Calculations on interstitial Co in zinc-blende GaAs (F-43m) (charge +1, spin 1, about Td symmetry, nucleus: As with 4 Ga at 2.45 to 2.46 Å, 6.34 Å from the atom with the most spin, mean of 24 alike) with PBEsol on HSE06 geometries (remark: the isotropic part lacks core polarization; in a test radical the isotropic part was over 25% off the all-electron value) yield a ⁷⁵As isotropic hfcc of 1.96 MHz and a ⁷⁵As anisotropic hyperfine constant b (A∥ = a + 2b) of 0.64 MHz.